Simulation summary

We ran DFT (PBEsol) on Al₃Ga₂PAs₄ (Imm2, No. 44) (under 1 GPa) and found that its calculated energy band gap is 1.28 eV.